With r2SCAN+rVV10, we obtain for Cs2ScBr5 [Cmcm, orthorhombic] a magnetic moment of 0.00 μB per atom.
With r2SCANh, we obtain for RbMg6Se6Br [Imm2] a calculated direct gap Eg^dir of 3.90 eV and a density ρ of 3.34 g/cm^3.
With r2SCAN, we obtain for LiInSe2 [P-4m2, tetragonal] a magnetic moment of 0.00 μB per atom.
Calculations on Sr2MnTcO6 [I4/m, tetragonal] with r2SCAN+U yield a density ρ of 5.82 g/cm^3 and a D(EF) of 0.369 per eV per atom.